formula	symmetry	method	remark	energy of mixing from TaN and NbN in the P-62m structure [meV/atom]
trigonal NbTaN$_2$	P321	PBE	doubtful: it includes the strain energy of another functional's geometry	-2.524